Computed values

- cubic Y2O3 [Ia-3], interstitial O next to interstitial O, charge -2, C1 symmetry, local vibrational mode: the highest of 4, mainly a stretch of O-O: DFT (r2SCAN) (remark: its lab check passed, but had no case like this) isotope shift of the harmonic wavenumber (¹⁸O in place of ¹⁶O at both of the defect's O) -23.3 cm-1, isotope shift of the harmonic wavenumber (¹⁸O in place of ¹⁶O at an O 1.48 Å from the defect's O) -26.8 cm-1
- Mg at the coincidence interface of Rh(111) with Si-terminated 3C-SiC(111), one solute atom per 0.75 nm², matched at 4:3 surface cells, rotated by 30°, SiC strained by 0.7% and 0.7%: DFT (r2SCAN) (remark: this method missed its lab check; an idealized interface, with no sites tried inside the SiC; the conductor would break within itself first; includes a transfer of charge that parted faces wouldn't have) Rice-Wang change in the work of separation per solute atom (negative if embrittling) (solute on the SiC fracture surface) 0.27 eV, change in the work of separation per area (solute on the SiC fracture surface) 0.06 J/m²
- Ni(iPr-amd)2 adsorbed on Al-terminated Ni2Al3(10-11), iPr-amd: N,N'-diisopropylacetamidinate: rev-vdW-DF2 (remark: some starts fell apart, so it may be short-lived) shortest bond from adsorbate Ni to surface Al 2.42 Å, shortest bond from adsorbate N to surface Al 2.08 Å, longest C-C bond length within the adsorbate 1.54 Å, longest Ni-N bond length within the adsorbate 2.14 Å, longest C-N bond length within the adsorbate 1.52 Å
- 6-coordinate surface site on α-AlF3(01-12), reaction Al(NH2)* + 2 F* → Al vacancy + AlF2(NH2)(g) at a top Al atom (originally bonded to 6 F), 1.92 nm² cell: rev-vdW-DF2//r2SCAN+rVV10 (remark: not checked against measurements) desorption energy of the etch product 5.22 eV
- a-In–Ga–Zn–O with cation ratio In:Ga:Zn = 3:1:1, O atom (bonded to 4 In at 2.12 to 2.32 Å), defect-free, quenched sample 6: HSE06 on r2SCAN geometries (remark: such values missed their lab check; a learned potential made the glass) quadrupole coupling C_Q of ¹⁷O -3.26 MHz
- Ir [Fm-3m], carbon interstitial defect adjacent to a monovacancy: PBEsol + defect scattering theory residual resistivity in the dilute limit 5.32 μΩ cm per at.%
- bare Cu(100) substrate, ordered monolayer of the alcohol C8H18O (R-OH → RO* + ½ H2, R = octyl), 3.94 molecules per nm², 1 per cell: rev-vdW-DF2 number of gauche bonds in the tails 0 per cell, mean number of bonds to the surface 4 per molecule, mean bond length from the molecule's O to the surface's Cu 2.17 Å
- corundum (Al2O3), oxygen divacancy, net spin 0 μB at charge 0 and 1 μB at charge -1: hybrid DFT (HSE06) mass-weighted displacement ΔQ between the charge states (0/-1) 2.44 amu^½ Å, largest displacement of an atom between the charge states (0/-1) 0.28 Å
- Cu substituting for Al at the coincidence interface of NiAl(110) with Ta-terminated WC-type TaN(0001), substituting on the most open Al site, one solute atom per 1.51 nm², matched at 13:20 surface cells, rotated by 16.1°, TaN strained by 1.5% and -0.6%: DFT (r2SCAN) (remark: not checked against measurements; an idealized interface, with no sites tried inside the TaN) segregation energy from a substitutional site in bulk NiAl (negative if bound) -0.10 eV
- reaction Sc(MeCp)3(g) + 3 [Al(CH3)2Cl]2(g) → Al3Sc(s) + 3 Al(CH3)Cl2(g) + 9/2 cyclo[C(CH2)CHCHCHCH](g) + 21/2 H2(g): CCSD(T) with measured sublimation enthalpies and rev-vdW-DF2's formation energy of the solid reaction enthalpy at 298 K 15.05 eV
- the third intermediate in the aqueous cleavage of the Si-O bond of Si(OSiH3)F2-OSiH3 (a cluster model of SiO2) by H3PO4, 3 further explicit waters, etchant at 1 mol/L, associative path; at this point: adduct: B3LYP-D4/C-PCM Si-O distance (bond to the leaving group) 1.888 Å
- amorphous In-Ga-Zn oxide (In:Ga:Zn = 1:1:2), In atom (with a share of the trapped electrons; neighbours O at 2.07, 2.20, 2.23, 2.35 and 2.40 Å; nearest metal Zn at 3.02 Å; 1.93 Å from the defect) at an O vacancy (charge 0; the missing O was bonded to 2 In, 1 Ga and 1 Zn; nearest metals Ga at 1.6 Å, In at 1.9 Å, Zn at 2.3 Å, In at 2.7 Å and Ga at 3.0 Å): LAK on r2SCAN geometries (remark: such values missed their lab check, which had only other elements; a learned potential made the glass; includes a lasting rearrangement of the glass) quadrupole coupling C_Q of ¹¹⁵In 97 MHz, field-gradient asymmetry η 0.48
- amorphous In-Ga-Zn oxide (In:Ga:Zn = 1:2:1), O atom (bonded to 1 In and 2 Ga; 3.23 Å from the defect) at an O vacancy (charge 0; the missing O was bonded to 1 In, 1 Ga and 1 Zn; nearest metals Ga at 1.7 Å, Zn at 1.7 Å, In at 2.9 Å, Ga at 3.1 Å and Ga at 3.2 Å): DFT (r2SCAN) (remark: such values missed their lab check; a learned potential made the glass; includes a lasting rearrangement of the glass) quadrupole coupling C_Q of ¹⁷O 6.68 MHz, field-gradient asymmetry η 0.15
- amorphous In-Ga-Zn oxide (In:Ga:Zn = 3:2:1), In atom (bonded to 5 O; 3.61 Å from the defect) at an O vacancy holding one H (charge -1; as H on metal; the missing O was bonded to 1 In and 2 Ga; nearest metals Ga at 1.8 Å, In at 2.4 Å, Ga at 2.8 Å, In at 3.4 Å and Ga at 3.5 Å): HSE06 on r2SCAN geometries (remark: such values missed their lab check, which had only other elements; a learned potential made the glass; it may ionize in a larger cell; metals trap two of the electrons, and in HSE06 such forms are almost never as stable as charge +1) quadrupole coupling C_Q of ¹¹⁵In 198 MHz
- thermal ALD of RhAl on Al/Rh-terminated RhAl(110) from Rh(CH2CHCH2)3, then Al(CH3)2Cl, then H2, doses: 10 Pa for 2 s then 100 Pa for 10 s then 100 Pa for 10 s, with 5 s purges: a mean-field microkinetic model on RPBE//rev-vdW-DF2 (worse than guessing on published processes) (remark: this model missed its lab check; the model has no sink for the precursor's carbon, so any that stays limits growth; no growth of RhAl, with solid C favoured; that may be false, as this functional puts deposition too far uphill; not yet steady) net Al growth per cycle (200 °C) 0.015 atoms/nm², net Rh growth per cycle (200 °C) 0.00 atoms/nm²
- Ge [Fd-3m], fluorine interstitial at the 90° Shockley partial, Burgers vector 1/6⟨112⟩, line along ⟨110⟩, glide plane (111), core structure: glide set, with the single-period reconstruction, one defect per 16.1 Å of line: HSE06 on r2SCAN geometries (remark: not checked against measurements; an electronic state is unsure) most stable charge state (at the core, Fermi level at mid-gap) -1 e, most stable charge state (in the bulk, Fermi level at mid-gap) -1 e, transition level above the bulk valence band (+1/-1, at the core) 0.23 eV, transition level above the bulk valence band (+1/-1, in the bulk) 0.14 eV
- the reaction AlH3(N(CH3)3)* → AlH2(N(CH3)3)* + H* on Al-terminated RuAl(100) precovered with 2.5 (EtCp) per nm², 1.61 nm² cell: harmonic transition-state theory on RPBE//rev-vdW-DF2 (remark: the layer rearranges into a higher form than its reference, and a lower one may exist; the search may have missed a lower arrangement of the layer; may be too fast, as any rise to the separated fragments isn't counted; the reactant is unbound in this method, so this means little) log10 of the forward rate constant in s⁻¹ (200 °C) 1.4, log10 of the forward rate constant in s⁻¹ (300 °C) 3.6, log10 of the forward rate constant in s⁻¹ (400 °C) 5.1
- AlH(CH3) adsorbed on Al/Cu-terminated η2-CuAl(001) (axes b < c < a): rev-vdW-DF2 net Bader charge on the adsorbate 0.09 e, work function change on adsorption (one adsorbate per 1.23 nm²) 0.16 eV, highest harmonic wavenumber of the adsorbate 3018 cm-1
- HfZrO4 [Pc], Al on Hf's site next to F on O's site, polar orthorhombic phase, Hf and Zr in alternate (001) planes, charge -1, spin 1/2, on the O site with 2 Hf and 1 Zr at a mean 2.11 Å, about C1 symmetry, nucleus: Zr with 7 O at 2.07 to 2.26 Å, 3.52 Å from the atom with the most spin: hybrid DFT (HSE06) (remark: hardly checked against measurements for such a metal; the orbital term is left out, and may be large; the isotropic part lacks core polarization) axial ⁹¹Zr hyperfine coupling b (A∥ = a + 2b) 1.20 MHz
- H* + MoF5* → HF* + MoF4* on Si-terminated Mo5Si3(110): harmonic transition-state theory on optB88-vdW//rev-vdW-DF2 (remark: the same calculation in rev-vdW-DF2 missed its lab check on barriers; a much lower path may exist) log10 of the forward rate constant in s⁻¹ (200 °C, per site at unit coverages) -10.7, log10 of the forward rate constant in s⁻¹ (300 °C, per site at unit coverages) -6.5, log10 of the forward rate constant in s⁻¹ (400 °C, per site at unit coverages) -3.5, log10 of the backward rate constant in s⁻¹ (300 °C, per site at unit coverages) 3.3
- monoclinic HfO2, fluorine-for-oxygen substitution adjacent to a niobium-for-hafnium substitution, charge -1, spin 1/2, on the O site with 3 Hf at a mean 2.08 Å, about C1 symmetry, nucleus: Hf with 7 O at 2.04 to 2.29 Å, 3.31 Å from the atom with the most spin: PBEsol on HSE06 geometries (remark: hardly checked against measurements for such a metal; this charge is never the stable one; the isotropic part lacks core polarization) isotropic ¹⁷⁷Hf hyperfine coupling a 9.52 MHz, axial ¹⁷⁷Hf hyperfine coupling b (A∥ = a + 2b) 0.38 MHz
- a-In-Ga-O (cation ratio In:Ga = 3:1), O atom (bonded to 4 In; 3.71 Å from the defect) at an O vacancy with one H 2.3 Å away (charge -1; as H on metal; the missing O was bonded to 3 In; the metals nearest to the vacant site are In at 1.3 Å, In at 2.0 Å, In at 2.5 Å, In at 3.7 Å and In at 3.8 Å): DFT (r2SCAN) (remark: such values missed their lab check; a learned potential made the glass; the structure isn't a minimum in HSE06; it may ionize in a larger cell; metals trap two of the electrons, and in HSE06 such forms are almost never as stable as charge +1) quadrupole coupling C_Q of ¹⁷O 3.23 MHz, field-gradient asymmetry η 0.70
- Si(001)(2×1)-H, band of the Si-H stretch of SiH bonded to two Si and Sn (one mode per cell) at the reacting site before the step H* + H* → H2(g) (at neighbouring atoms of two dimers in one row (Si-H and Sn-H)), 2.4 nm² cell: rev-vdW-DF2 (remark: not checked against measurements) infrared intensity (per cell, field normal to the surface) 18 km/mol
- gaseous Zr(MeCp)(OMe), name: methoxo(methylcyclopentadienyl)zirconium: binary-encounter-Bethe (BEB) theory on G0W0 levels//ωB97X-D3(BJ) (remark: not checked against measurements) peak total electron-impact ionization cross section 26.6 Å², electron energy at the peak of the ionization cross section 69 eV